DFT results

Calculations on Sn2Se3 (P-3m1) with HSE06+D3(BJ) (remark: doubtful: it includes the strain energy of another functional's geometry) yield a formation energy per atom of -0.42 eV/atom.